Task: estimate the r2SCAN on HSE06 geometries result for the N–Cu complex (N<sub>O</sub>–Cu<sub>i</sub>) in sapphire (alumina) (charge +3, spin 3/2, about C1 symmetry).
Answer: net spin on all the Al atoms 0.02 electrons, net spin on all the Cu atoms 0.91 electrons, net spin on all the N atoms 1.01 electrons and net spin on all the O atoms 1.07 electrons